Computed values

Compound	Space group	System	Functional	Remark	Net moment [μB per atom]	measured
MnZnSe2	P-4m2	-	DFT-HSE06	not the ground state	1.25	-
B20-type MnGe	-	at 15 GPa	DFT-HSE06	-	1.50	MnGe (B20, P213) at ambient pressure: saturation moment per atom = 0.95 μB (in a saturating field, 5 K, approximate; field-induced technical saturation above about 13 T, helimagnet, magnetization curves)
CoPtF6	R-3	-1.6% biaxial strain in the (10-10) plane	DFT-r2SCAN	-	0.38	-
FeB2	P6/mmm	-	rVV10	-	0.23	-
L21 TiFe2Ga	-	-	DFT-r2SCAN	-	0.23	-
Co3Al	Fm-3m	-	PBEsol+SOC	-	1.00	-
CuAl2O4 spinel	-	-	DFT-PBEsol	-	0.14	-
Tb2B	R-3m	-	DFT-r2SCAN	-	4.49	-
Sc2MnOs2Sn	P-3m1	-	r²SCAN+rVV10	-	0.51	-
PbRhCl6	R-3m	on the lattice of BaRhCl6	MS0	-	0.12	-
MnCdCl2	C2/m	-	DFT-PBEsol	-	0.00	-
Co2AgAl	P3m1	+1% uniaxial strain along [1-100]	AM05	-	0.80	-
RuCo3	R-3m	-	HISS	-	1.76	-
antiperovskite Co4N	-	+3% biaxial strain in the (111) plane, other dimensions held	r²SCAN+rVV10	-	1.37	-
NiSnO3	R-3	-2.25% uniaxial strain along [11-20], other dimensions held	DFT-r2SCAN	-	0.40	-
Pb2NiF6	P-3	on the lattice of Sn2NiF6	r²SCAN+rVV10	-	0.22	-
MgMnNi4Au2N2	I4/mmm	-	optPBE-vdW	not the ground state	0.35	-
MnAu2Ga	Fm-3m	-1.2% uniaxial strain along [110]	BLYP	-	0.99	-
FeGa	Pm-3m	-	WC	-	0.34	-
Li2TiCrS4	P2/m	-	optB86b-vdW	doubtful	0.26	-
Fr2RhF5	P4/mmm	-2% biaxial strain in the (001) plane	r²SCAN-L	-	0.00	-
L12 Fe3Pt	Pm-3m	+3% biaxial strain in the (111) plane	SCAN	-	2.35	unstrained Fe3Pt (Cu3Au type, Pm-3m): saturation moment per atom = 2.24 μB (0 K, ordered state)
Eu2Mg4AgAu	Amm2	-	DFT-r2SCAN	-	1.82	-
In2ScTi5Ag4	I4/mmm	-	DFT-PBEsol	-	0.10	-